At the HSE06 hybrid DFT level, ThCr2Si2-type LaCo<sub>2</sub>Si<sub>2</sub> shows a calculated E<sub>g</sub> of 0.00 eV.
According to PBEsol+DMFT, the Mg-V-Fe compound MgV<sub>3</sub>Fe<sub>8</sub> (R3m, no. 160) has a calculated E<sub>g</sub> of 0.00 eV.
According to TASK, lithium zirconium sulfide (Li<sub>4</sub>ZrS<sub>4</sub>) (I-42m, no. 121) has a calculated E<sub>g</sub> of 4.00 eV.
At the SCAN0 level, Mg4CdHgS6 (P2/m) shows a calculated E<sub>g</sub> of 2.46 eV.
According to vdW-DF3-opt1, YGe (P63/mmc) (started as NiAs type) has a calculated E<sub>g</sub> of 0.00 eV. Experimentally, YGe (Cmcm) has a band gap of 0 eV (metallic, no gap).
At the HSE06 hybrid DFT level, the Ta-V-Rh compound TaV<sub>5</sub>Rh<sub>2</sub> (P-4m2, no. 115) (+1% biaxial strain in the (001) plane) shows a calculated E<sub>g</sub> of 0.00 eV.
At the MN12-SX level, cadmium lead telluride (Cd<sub>3</sub>PbTe<sub>4</sub>) (P-43m, no. 215) shows a calculated E<sub>g</sub> of 1.05 eV.
According to HSE06 hybrid DFT, Sc<sub>2</sub>SbSe (R-3m, no. 166) has a calculated E<sub>g</sub> of 0.00 eV.